First-principles data

At the HSE06 ΔSCF on r2SCAN+rVV10 geometries level, a C atom (bonded to 3 H and Zn; one of 2 alike) of intact adsorbed ZnMe2 on hydroxylated (0001) surface of α-Al2O3 with a bridging OH density of 15.3 nm⁻² (coverage 0.73 per nm²) (remark: its lab check passed, but had no case like this) shows a BE(C 1s) relative to E_vac of the surface prior to adsorption (single-line experimental calibration) of 287.92 eV.

At the RPBE//r2SCAN+rVV10 level, the etch step (*O)2SiF(OH) + HF(g) → (*O)SiF2(OH) + *OH (HF breaking the Si-O back bond) on a-SiO2 with 4.1 OH/nm² (at a site where one Si atom starts bonded to F at 1.59, O at 1.59, O at 1.61, O at 1.63 Å, 1.45 nm² cell) (remark: r2SCAN+rVV10 missed its lab check on barriers; a higher saddle may lie on the way; one patch of a glass that a learned potential made; one site of one small amorphous model; the reference surface relaxed to a lower form; the surface is metastable, as it has a lower form) shows an intrinsic activation energy (relative to the adsorbed reactant) of 1.18 eV, a saddle-point energy relative to the separated reactants of 0.89 eV and a reverse reaction barrier of 0.87 eV.

At the RPBE-D3//r2SCAN+rVV10 level, SiMe3Cl adsorbed on hydroxylated monoclinic HfO2(-111), with 2.3 terminal OH and 2.3 bridging OH per nm² (coverage 0.76 per nm², reacted: split into SiC3H9 (on O) and Cl (on Hf), 1 Si-Cl bond opened) (remark: not checked against measurements; other products may be lower) shows a reactive adsorption energy E_ads vs. gas-phase adsorbate (more negative = stronger binding) of -1.55 eV.

At the ωB97M-V//ωB97X-D3(BJ) level, the dissociation of GaHFCl into GaHCl and F in the gas phase (remark: not checked against measurements) shows a bond dissociation energy D_0 of 5.41 eV.